Crystal & Space group & System & lab value & Method & Remark & Formation energy [eV/atom] \\
\hline
CuInO$_2$ & No. 156 & - & - & DFT (PBEsol) & - & -0.9 \\
Mg$_3$La$_3$TlGa$_2$ & No. 174 & - & - & DFT (PBE) & - & -0.4 \\
GaAlIn2O6 & Pm & - & - & MACE-MPA-0 (machine-learned potential) & - & -2.0 \\
GaAlO3 & R3 & - & - & DFT (r2SCAN) & - & -2.6 \\
Mo3ReS5Te3 & Cm & - & - & DFT (PBEsol) & doubtful: it includes the strain energy of another functional's geometry & -0.5 \\
BiSbNb2Cl16 & C2 & - & - & DFT (PBE) & doubtful: it includes the strain energy of another functional's geometry & -1.1 \\
Zn3SO2 & Cmc21 & - & - & DFT (r2SCAN) & - & -1.4 \\
InGaAsSb & No. 160 & - & - & DFT (PBE) & - & -0.2 \\
Ga$_4$AlAs$_5$ & No. 8 & - & - & DFT (r2SCAN) & - & -0.5 \\
zinc-blende GaP & F-43m & - & formation enthalpy -102.5 kJ/mol, or -0.5312 eV/atom (cubic, 298 K) & DFT (PBEsol) & doubtful: it includes the strain energy of another functional's geometry & -0.4 \\
Rb2AgInCl6 double perovskite & - & - & - & DFT (PBEsol) & - & -1.4 \\
Mo$_3$WTe$_8$ & - & nanosheet & - & DFT (LDA) & - & -0.2 \\
Mo$_3$WSi$_8$ & No. 71 & - & - & DFT (PBEsol) & - & -0.6 \\
YScO$_3$ & No. 161 & - & - & SevenNet-l3i5 (machine-learned potential) & - & -3.5 \\
ZrSnSi$_2$O$_8$ & No. 71 & - & - & DFT (PBEsol) & doubtful: it includes the strain energy of another functional's geometry & -2.5 \\
CaFe$_2$PAs & No. 107 & - & - & DFT (PBE) & - & -0.7 \\
orthorhombic SnSe & No. 62 & nanosheet, 1 layer thick & - & DFT (LDA) & doubtful: it includes the strain energy of another functional's geometry & -0.3 \\
Ta$_3$Pb & No. 223 & - & - & r²SCAN+rVV10 & - & 0.2 \\
PdNiGe & No. 31 & - & - & DFT (PBE) & doubtful: it includes the strain energy of another functional's geometry & -0.3 \\
GeSb$_2$S$_2$Te$_2$ & No. 160 & - & - & rVV10 & - & -0.2 \\
2H-TaS$_2$ & - & nanosheet, 1 layer thick & - & MS2 & doubtful: it includes the strain energy of another functional's geometry & -1.1 \\
Ta$_3$W$_4$Mo & No. 25 & - & - & DFT (PBEsol) & - & 0.1 \\
Sc$_2$Te$_3$ & No. 166 & - & - & DFT (LDA) & - & -1.2 \\
Hf$_2$Zr$_3$TaN$_6$ & No. 156 & - & - & DFT (r2SCAN) & - & -1.8 \\